crystal & symmetry & functional & conduction-band effective mass [m_e] \\
\hline
YNbPt₂Sn₂ & Pmn2₁ & r²SCAN & 0.80 \\